DFT results

r²SCAN gives the Mg-Ti-Co compound MgTi5Co6 (Immm) an E_f of -0.34 eV atom⁻¹.
r2SCAN+rVV10 gives copper manganese tin telluride (CuMnSn2Te5) (Cmc21) an E_f of -0.20 eV atom⁻¹.
r2SCAN+rVV10 predicts that C14H10BrN3O3S (P-1) has an E_f of -0.08 eV atom⁻¹.
r²SCAN gives Sc4Nb2Ge3C3 (C2/c) an E_f of -0.78 eV atom⁻¹.
r2SCAN+rVV10 gives barium silver copper selenide (BaAgCuSe2) (Cmme) an E_f of -1.00 eV atom⁻¹.
r²SCAN gives MnPd4Pt4 (I4/mmm) an E_f of -0.22 eV atom⁻¹.
r2SCAN+rVV10 gives strontium bismuth oxide (Sr7Bi3O2) (I4/mmm) an E_f of -1.72 eV atom⁻¹.
r²SCAN predicts that the Fe-Pd-Pt compound FePd5Pt6 (Cmmm) has an E_f of -0.13 eV atom⁻¹.
r²SCAN gives Ba2RhGa3 (P63/mmc) an E_f of -0.53 eV atom⁻¹.
r²SCAN gives strontium protactinium oxide (Sr2PaO4) (Pbam) an E_f of -3.39 eV atom⁻¹.
r²SCAN predicts that VPd6Ga (P4/mmm) has an E_f of -0.39 eV atom⁻¹.
r²SCAN gives Ca2CuZn4Si3 (P-4m2) an E_f of -0.32 eV atom⁻¹.
r²SCAN gives barium iridium platinum germanide (Ba2IrPt3Ge4) (P-4m2) an E_f of -0.74 eV atom⁻¹.
r²SCAN gives titanium aluminum tin nitride (Ti4AlSnN2) (P-6m2) an E_f of -1.21 eV atom⁻¹.
r2SCAN+rVV10 gives rubidium mercury protactinium chloride (RbHgPaCl6) (P-31c) an E_f of -1.92 eV atom⁻¹.
r²SCAN predicts that LiCeOS (P4/nmm) has an E_f of -2.67 eV atom⁻¹.
r²SCAN predicts that the La-Sc-Ni-Ga compound LaScNi2Ga2 (P-3m1) has an E_f of -0.63 eV atom⁻¹.
r²SCAN predicts that the Mg-Ga-Al compound Mg4Ga2Al5 (P2/m) has an E_f of -0.01 eV atom⁻¹.
r²SCAN predicts that YBi2RuO8 (Cmmm) has an E_f of -1.61 eV atom⁻¹.
r²SCAN gives Ba2PdSbO6 (Fm-3m) an E_f of -1.99 eV atom⁻¹.
r²SCAN predicts that BaCF (C2/m) has an E_f of -2.13 eV atom⁻¹.
r²SCAN predicts that the Sc-Pd-Ag compound Sc3Pd2Ag4 (C2/c) has an E_f of -0.44 eV atom⁻¹.
Experiment gives SnO (romarchite, P4/nmm) a formation enthalpy of -280.71 kJ/mol. r2SCAN+rVV10 gives stannous oxide (SnO) (Pbcm) an E_f of -1.38 eV atom⁻¹.
r²SCAN predicts that lithium indium fluoride (Li4InF7) (F-43m) has an E_f of -3.04 eV atom⁻¹.